Within HSE06, tetragonal ordered BeSn0.5Si0.5P2 (I-4) is found to have a theoretical smallest direct gap of 1.935 eV.
monoclinic ZrIn2Se3 (P21/m) (+2.4% (010) biaxial strain, out-of-plane dimension fixed) was studied in rev-vdW-DF2, where its energy relative to the unstrained cell equals 5.291 meV/atom and its mean in-plane stress, positive in tension equals 1.207 GPa.